Simulation summary

Formula & Symmetry & Case & Functional & Remark & Result & experiment \\
\hline
TiSrSi2O7 & Cmcm, orthorhombic & Fe-for-Ti substitution (Fe_{Ti}), 1 in 4 & HSE & - & computed widest gap in the density of states around EF 2.592 eV; computed electronic gap between occupied and empty levels 2.592 eV; cell spin magnetic moment 4 μB; largest local spin magnetic moment μ_spin 3.179 μB & - \\
Zn2Cd4S3Se3 & Cm, monoclinic & - & DD-r2SCANH & - & computed widest gap in the density of states around EF 2.215 eV; computed electronic gap between occupied and empty levels 2.215 eV & - \\
Al5B20C2N23 & P1, triclinic & close pair & GGA-PBEsol & doubtful: the cell isn't fully relaxed & computed widest gap in the density of states around EF 2.892 eV; computed electronic gap between occupied and empty levels 2.892 eV & - \\
ZnAuRbS2 & C2/m, monoclinic & Se-for-S substitution (Se_{S}), 1 in 12 & r2SCANh & - & computed widest gap in the density of states around EF 2.806 eV; computed electronic gap between occupied and empty levels 2.806 eV & - \\
GaPSSe3 & P1, triclinic & - & r2SCAN+D4 & - & computed widest gap in the density of states around EF 1.855 eV; computed electronic gap between occupied and empty levels 1.855 eV & - \\
AgBF4 & Cmcm, orthorhombic & Br-for-F substitution (Br_{F}) (site 1 of 2), 1 in 24 & HSE & - & computed widest gap in the density of states around EF 4.558 eV; computed electronic gap between occupied and empty levels 4.558 eV & - \\
Sn2GeSi3N8 & C2/m, monoclinic & Sb-for-Si substitution (Sb_{Si}) (6-fold site), 1 in 6 & r2SCAN+D3(BJ) & - & computed widest gap in the density of states around EF 1.273 eV; computed electronic gap between occupied and empty levels 0.000 eV & - \\
Zn7MgSeTe7 & Cm, monoclinic & - & B3PW91 & - & computed widest gap in the density of states around EF 2.583 eV; computed electronic gap between occupied and empty levels 2.583 eV & - \\
Zn7S4Te3 & R3m, rhombohedral & Se-for-Te substitution (Se_{Te}) (site 1 of 3), 1 in 9 & HSE & - & computed widest gap in the density of states around EF 1.184 eV; computed electronic gap between occupied and empty levels 1.184 eV & - \\
RbK2SbBr6 & R3 & Te substituting for Br (site 2 of 2), 1 in 18 & r²SCAN & - & computed widest gap in the density of states around EF 1.680 eV; computed electronic gap between occupied and empty levels 0.943 eV & - \\
2H-YCuO2 & P63/mmc & Re substituting for Y, 1 in 8 & HSE12 & doubtful & computed widest gap in the density of states around EF 1.692 eV & undoped YCuO2 (phase not stated): optical gap 3.5 eV \\
ZnTe & R-3m, rhombohedral & - & DFT-LDA & - & computed widest gap in the density of states around EF 0.670 eV; computed electronic gap between occupied and empty levels 0.670 eV & ZnTe (F-43m): band gap 2.26 eV (bulk) \\
Ge4HfSnO8 & P2/m, monoclinic & neutral Ge vacancy (V_{Ge}) (site 2 of 2), 42-atom cell & GGA-PBEsol & doubtful: the moment doesn't fit the electron count, so bands are partly filled on this k-mesh & computed widest gap in the density of states around EF 1.132 eV; computed electronic gap between occupied and empty levels 0.000 eV & - \\
TiSi2C3 & Cm & neutral Si vacancy (site 2 of 4), 48-atom cell & HSE & - & computed widest gap in the density of states around EF 0.900 eV; computed electronic gap between occupied and empty levels 0.900 eV & - \\
CsBC4N4 & C2/c & - & DD-r2SCANH & - & computed widest gap in the density of states around EF 11.25 eV; computed electronic gap between occupied and empty levels 11.25 eV & - \\
Mg2SiO4 & P-3m1, trigonal & Sc-for-Mg substitution (Sc_{Mg}) (site 1 of 2), 1 in 8 & DD-PBE0 & - & computed widest gap in the density of states around EF 5.848 eV; computed electronic gap between occupied and empty levels 2.199 eV; cell spin magnetic moment 1 μB; largest local spin magnetic moment μ_spin 0.730 μB & undoped Mg2SiO4 (forsterite, Pnma): band gap 8.8 eV (298 K, approximate value) \\